DFT results

* Sc2V3O8 [C2/m]: vdW-DF net magnetic moment 0.38 μB/atom
* Zr3MoAl2N2 [P3m1], (11-20) surface, 7.9 Å film: PBEsol surface energy 1.97 J/m2
* BaSe2O5 [C2/c], sheet, 2 layers: rVV10 ionization energy 6.43 eV
* Sr2Cu4GeAs3 [C222]: GAM density of states within about 0.4 eV of the Fermi level 0.321 states/eV per atom
* CeHg [Pm-3m], (110) face, 8.0 Å thin film: LDA work function 3.55 eV
* FeRh2Se4 [P-1]: LDA largest spin moment on one atom 2.920 μB
* TaWCo6 [Pmm2]: PBEsol volume 11.4 Å³/atom
* Pt2In3 [P-3m1], As incorporated on the Pt sublattice, 1 of 12 replaced: SevenNet-l3i5 (machine-learned potential) substitution energy 1.62 eV
* Mg2HfPt3 [P-3m1], neutral Pt-on-Hf antisite defect, 36-atom simulation cell, with respect to the elemental phases: PET-OMAD-S (machine-learned potential) formation energy 1.83 eV
* YSc3In2N6 [P3m1], neutral Sc-on-In antisite defect (site 1 of 2), calculated in a cell of 48 atoms: HSE06 calculated widest gap near the Fermi level 1.574 eV, calculated gap between filled and empty levels 1.574 eV
* CdZnS2 [P3m1]: PBEsol lattice constant a 3.932 Å, lattice constant c 19.57 Å
* Pd2B [Pnnm], (001) surface, 4.7 Å film: r2SCAN+SOC density of states within about 0.2 eV of the Fermi level 0.442 states/eV per atom
* Bi4Sb2S2Te7, Cd substituting for Bi (site 2 of 4) in a sheet, 12.5% Cd: PBEsol calculated widest gap near the Fermi level 0.778 eV, calculated gap between filled and empty levels 0.000 eV
* Nb3B4 [Immm]: HSE06 density of states within about 0.2 eV of the Fermi level 0.253 states/eV per atom
* TiMnSb [Pnma], (001) face, 11.7 Å thin film: r2SCAN (remark: doubtful) work function 4.20 eV
* ScNi4Cd [F-43m], Co incorporated on the Ni sublattice, 1 of 16 replaced: SOGGA density of states within about 0.4 eV of the Fermi level 0.889 states/eV per atom, spin polarisation near the Fermi level -7.23 %, net spin moment of the cell 0.871 μB, largest spin moment on one atom 0.673 μB
* GdAu2In [Fm-3m]: r2SCAN density of states within about 0.4 eV of the Fermi level 0.377 states/eV per atom, spin polarisation near the Fermi level -11.76 %, largest spin moment on one atom 6.828 μB
* Sr2Pt2InSn3 [P1]: PBEsol volume 24.2 Å³/atom
* Nb13Rh3 [Amm2]: HSE06 density of states within about 0.4 eV of the Fermi level 0.631 states/eV per atom
* Mn6Fe6Co2Ni [Cm]: MEAM (force field) volume 11.9 Å³/atom
* TaPt2Se6 [P-3m1], Bi incorporated on the Ta sublattice, 1 of 4 replaced: r2SCAN (remark: doubtful: it includes the strain energy of another functional's geometry) substitution energy 1.87 eV
* Sc3Pt2Zn9 [C2/m], neutral Pt vacancy, calculated in a cell of 28 atoms: r2SCAN density of states within about 0.4 eV of the Fermi level 0.505 states/eV per atom
* Zr5Rh2Pt [Fmmm], Au substituting for Rh, 1 in 8: PBEsol density of states within about 0.4 eV of the Fermi level 1.102 states/eV per atom
* ZrF4 [Ccce], 2D slab, 3 ML: r2SCAN+D3(BJ) mean electron effective mass 2.45 m_e
* La3Ir3Ga2 [Cmcm]: PBEsol lowest optical phonon at the zone centre (negative if imaginary) 33.62 cm⁻¹
* Pb8S4Te3Se, sheet: r2SCAN mean electron effective mass 0.26 m_e
* HfPt4Se9Te [P3m1], neutral Pt vacancy (site 4 of 4), calculated in a cell of 45 atoms: rev-vdW-DF2 density of states within about 0.4 eV of the Fermi level 0.330 states/eV per atom
* K5AuCl4 [C2/m], Ba incorporated on the K sublattice (next to 6 Cl), 1 of 25 replaced: PBEsol+D3 (remark: doubtful) net spin moment of the cell 0.000 μB, largest spin moment on one atom 0.000 μB
* CrCu8 [I4/mmm]: r2SCAN net magnetic moment 0.48 μB/atom
* MnCo7 [Fm-3m]: PBEsol lattice constant a 6.937 Å
* SrIr2Zn [R-3m], neutral native Sr interstitial, calculated in a cell of 32 atoms: r2SCAN largest shift of a host atom 0.764 Å
* MoVSn2S8 [P3m1], Te incorporated on the S sublattice (site 2 of 8), 1 of 32 replaced: LDA (remark: doubtful: it includes the strain energy of another functional's geometry) substitution energy 0.98 eV